Computed values

| compound | symmetry | case | experiment | theory | remark | result |
|---|---|---|---|---|---|---|
| BiLi2CsBr6 | R-3, no. 148 | - | - | r2SCAN meta-GGA | - | calculated minimum direct energy gap 3.865 eV |
| Sc2HfN3 | P-3m1 | - | - | r2SCAN meta-GGA | - | formation energy -2.16 eV/atom |
| MgCdCl2 | C2/m | - | - | GGA-PBEsol | doubtful: it relaxed to a cell whose proportions differ from the given one's by over 8% | volume 26.3 A^3/atom |
| CuGe2Sb3 | Imm2, no. 44 | - | - | r2SCAN meta-GGA | - | formation energy 0.07 eV/atom |
| VW2Ti3 | P4/mmm, no. 123 | - | - | SevenNet-0 (machine-learned potential) | not the ground state | volume 15.7 A^3/atom |
| Al2In3As5 | I-4m2, no. 119 | on the lattice of In3Al2P5 | - | TASK | - | calculated minimum direct energy gap 1.872 eV |
| rock-salt NaBr | Fm-3m | - | a = 5.97 Å (rock-salt, 298 K), density = 3.203 g/cm³ (rock salt, 298 K, X-ray density) | r2SCAN meta-GGA | - | a-axis lattice constant 5.932 Å; ρ 3.274 g/cc; mean nearest-neighbour (NN) spacing 2.966 Å; average bond length from Br to its 6 closest atoms 2.966 Å |
| K2NaLiSSe | Pmm2 | - | - | r2SCAN meta-GGA | - | volume 25.3 A^3/atom |
| Ti2GaO | R3m | - | - | HSE06 hybrid DFT | - | volume 12.6 A^3/atom |
| PbRaLi2Se4 | I-42m, no. 121 | on the lattice of Li2RaGeSe4 | - | GGA-PBEsol | doubtful | static relative permittivity 12.1 |
| Al4BAs3Bi2 | R3m | - | - | HSE06 hybrid DFT | - | DOS near EF (about ±0.2 eV) 0.053 states/eV per atom |
| GaZnMn2Ge2 | Cmcm, no. 63 | - | - | HSE06 hybrid DFT | - | calculated Eg 0.00 eV |